Calculated properties

Q: What does LDA give for an atomically thin sheet of VCl3 in R-3 (2 layers thick)?
A: The density of states within about 0.2 eV of the Fermi level is 0.998 states/eV per atom, the spin polarisation near the Fermi level is 100 % and the largest spin moment on one atom is 1.779 μB.

Q: What does PBE give for the (111) surface of MoIr3 in Pm-3m (11.1 Å film)?
A: The density of states within about 0.2 eV of the Fermi level is 0.694 states/eV per atom.

Task: estimate the vdW-DF-cx result for Ni2GeSi in Pmn2_1.
Answer: density of states within about 0.2 eV of the Fermi level 0.277 states/eV per atom

Q: What does PBE give for WGeSi in Cmcm?
A: The density of states within about 0.2 eV of the Fermi level is 0.171 states/eV per atom, the shear modulus (Hill average) is 159.8 GPa, the Young's modulus (Hill average) is 376.6 GPa, the Poisson's ratio (Hill average) is 0.178, the longitudinal speed of sound in a polycrystal is 6.141 km/s and the transverse speed of sound in a polycrystal is 3.842 km/s.

Task: estimate the PBEsol result for Heusler MnFe2Si (remark: doubtful: the average over energy may be far from the value at the Fermi level itself, and can even change the other way).
Answer: density of states within about 0.2 eV of the Fermi level 1.005 states/eV per atom

Task: estimate the LDA result for gupeiite (Fe3Si).
Answer: density of states within about 0.2 eV of the Fermi level 1.032 states/eV per atom, mean Fermi velocity 1.709 10⁵ m/s, spin polarisation near the Fermi level 28.79 % and largest spin moment on one atom 2.360 μB
Experiment gives it an ordered moment of 2.3 μB (DO3, for Fe, B site, neutron diffraction).

Q: What does PBE+D3(BJ) give for an atomically thin sheet of NiSePS2 in C2 (2 layers thick)?
A: The density of states within about 0.2 eV of the Fermi level is 0.401 states/eV per atom, the spin polarisation near the Fermi level is -1.25 % and the largest spin moment on one atom is 1.138 μB.

Task: estimate the r2SCAN result for a (100)-oriented SrZrAg2Ga2 surface in Imm2 (thickness t = 6.4 Å).
Answer: density of states within about 0.2 eV of the Fermi level 0.737 states/eV per atom

Q: What does PBEsol give for FeNiB2 in Pmc2_1 (remark: doubtful)?
A: The density of states within about 0.2 eV of the Fermi level is 0.228 states/eV per atom.

Task: estimate the PBE+D3(BJ) result for a (11-20)-oriented Au3AgIn surface in P3m1 (thickness t = 9.2 Å) (remark: doubtful).
Answer: density of states within about 0.2 eV of the Fermi level 0.367 states/eV per atom

Task: estimate the LDA result for the (010) surface of TiMoCo in Ima2 (8.8 Å film).
Answer: density of states within about 0.2 eV of the Fermi level 1.214 states/eV per atom

Task: estimate the PBE result for the (11-20) surface of WMo2C3 in P-6m2 (4.3 Å film).
Answer: density of states within about 0.2 eV of the Fermi level 0.671 states/eV per atom

Task: estimate the PBEsol result for a (110)-oriented IrCoAl2 surface in Fm-3m (thickness t = 8.3 Å).
Answer: density of states within about 0.2 eV of the Fermi level 0.625 states/eV per atom

Q: What does PW91 give for a (110)-oriented Ti surface in Fm-3m (thickness t = 10.0 Å)?
A: The density of states within about 0.2 eV of the Fermi level is 1.637 states/eV per atom.

Task: estimate the PBEsol result for PtNi3Al4 in Cmmm.
Answer: density of states within about 0.2 eV of the Fermi level 0.372 states/eV per atom

Q: What does LDA (VWN) give for the (100) surface of Pt2GeSi in Pmma (9.8 Å film)?
A: The density of states within about 0.2 eV of the Fermi level is 0.194 states/eV per atom.

Q: What does r2SCAN give for the (110) surface of PbGe in F-43m (6.8 Å film)?
A: The density of states within about 0.2 eV of the Fermi level is 0.376 states/eV per atom.

Task: estimate the r2SCAN result for a sheet of PtTe in R-3m (2 layers).
Answer: density of states within about 0.2 eV of the Fermi level 0.455 states/eV per atom

Q: What does AM05 give for a film, in (11-20) orientation, of SrGaAl (thickness ≈ 11 Å, Cd substituted for the outermost Al)?
A: The density of states within about 0.2 eV of the Fermi level is 0.708 states/eV per atom.

Task: estimate the PBE result for HgAg3 in Pm-3m.
Answer: density of states within about 0.2 eV of the Fermi level 0.248 states/eV per atom and mean Fermi velocity 13.43 10⁵ m/s

Q: What does PBE give for the (10-10) surface of delta′-NbN in P63/mmc (10.2 Å film)?
A: The density of states within about 0.2 eV of the Fermi level is 0.500 states/eV per atom.

Q: What does PBE give for Rb3Bi in P63/mmc (remark: doubtful)?
A: The density of states within about 0.2 eV of the Fermi level is 0.082 states/eV per atom.

Task: estimate the PBEsol result for the (101) surface of phi-AgIn2 in I4/mcm (4.5 Å film) (remark: doubtful).
Answer: density of states within about 0.2 eV of the Fermi level 0.566 states/eV per atom

Task: estimate the rVV10 result for an atomically thin sheet of HfSTe in P3m1 (2 layers thick).
Answer: density of states within about 0.2 eV of the Fermi level 0.223 states/eV per atom

Task: estimate the r²SCAN+rVV10 result for a (11-20)-oriented VWCN surface in R3m (thickness t = 4.5 Å).
Answer: density of states within about 0.2 eV of the Fermi level 0.510 states/eV per atom

Task: estimate the WC result for the (11-20) surface of CoAg in R-3m (8.1 Å film).
Answer: density of states within about 0.2 eV of the Fermi level 1.184 states/eV per atom, spin polarisation near the Fermi level -69.30 % and largest spin moment on one atom 1.901 μB

Task: estimate the LDA result for the (11-20) surface of WC-type MoN in P-6m2 (8.5 Å film).
Answer: density of states within about 0.2 eV of the Fermi level 0.618 states/eV per atom

Q: What does PW91 give for a (110)-oriented Fe2PtPd surface in Pmmm (thickness t = 8.7 Å)?
A: The density of states within about 0.2 eV of the Fermi level is 0.895 states/eV per atom, the spin polarisation near the Fermi level is -61.52 % and the largest spin moment on one atom is 3.042 μB.

Task: estimate the PBEsol result for a (110)-oriented BeFeCoSi surface in F-43m (thickness t = 5.6 Å) (remark: doubtful).
Answer: density of states within about 0.2 eV of the Fermi level 1.029 states/eV per atom

Q: What does PBE give for the (001) surface of marcasite FeTe2 in Pnnm (5.8 Å film) (remark: doubtful)?
A: The density of states within about 0.2 eV of the Fermi level is 1.270 states/eV per atom.

Task: estimate the PBEsol result for a (0001)-oriented Mn3Sn surface in P6_3/mmc (thickness t = 4.2 Å).
Answer: density of states within about 0.2 eV of the Fermi level 1.384 states/eV per atom, spin polarisation near the Fermi level 13.45 % and largest spin moment on one atom 2.686 μB

Task: estimate the PBE result for ZrTiSi2 in P2_1/m.
Answer: density of states within about 0.2 eV of the Fermi level 0.306 states/eV per atom